{"compound": "CrFe2Nb2Ru", "space_group": "C2/m, #12", "method": "PBEsol", "Fe–neighbour distance averaged over the 12 closest atoms [Å]": 2.626, "Ru–neighbour distance averaged over the 12 closest atoms [Å]": 2.630}
{"compound": "Co6FeNi6Ru", "space_group": "Amm2, #38", "method": "r2SCAN", "Fe–neighbour distance averaged over the 12 closest atoms [Å]": 2.557}